Computed values

C₆H₂Br₂N₂O [P2₁2₁2₁], at 3 GPa by r2SCAN+D3(BJ) -> frequency of the lowest Γ-point optical mode (negative values denote imaginary frequencies) 23.92 cm⁻¹
iron copper bismuth oxide FeCuBi₂O₆ [R3] by WC (remark: not the ground state) -> maximum atom-resolved spin moment 2.087 μB
strontium calcium iron nitride SrCaFeN₂ [C2/m], -0.75% uniaxial strain along [100] by HSE06 hybrid DFT -> computed energy band gap 2.08 eV
LiVSe2 [R3m], -0.75% biaxial strain in the (0001) plane by r2SCAN meta-GGA -> average volume per atom 16.8 Å³ per atom
intermetallic Cr₈Ru [I4/mmm], -3% biaxial strain in the (001) plane by DFT (PBEsol) -> electronic DOS in a window of about ±0.2 eV centered on the Fermi energy 1.004 states/eV per atom, ΔE vs. the undeformed cell 39.58 meV atom⁻¹, ⟨σ∥⟩ (tension positive) -18.70 GPa
Cs2BaSrTe2F2 [P4mm], at 3 GPa by DFT (PBEsol) -> computed energy band gap 1.14 eV
Cd₄Zn₃S₆Se [R3m] by r2SCAN meta-GGA -> me* 0.16 m_e
intermetallic UPt [Cmcm], +1.2% biaxial strain in the (001) plane by DFT (PBEsol) (remark: doubtful: a label or description may not fit the structure that was computed; without LO-TO splitting) -> highest-frequency Γ mode without LO–TO splitting 154 cm⁻¹
beryllium mercury telluride BeHg₅Te₆ [P3m1] by TASK (remark: doubtful: the gap is so narrow that the bands may be inverted) -> hole effective mass (harmonic mean over directions) 0.068 m_e
ordered CaI₁.₅Br₀.₅ [P3̄m1] by r2SCAN-L -> E_f -1.69 eV atom⁻¹
Ta6W5Nb [Immm] by vdW-DF -> computed energy band gap 0.00 eV
Ti2TaMo [P4/mmm] by MACE-MPA-0 (machine-learned potential) -> E_f 0.01 eV atom⁻¹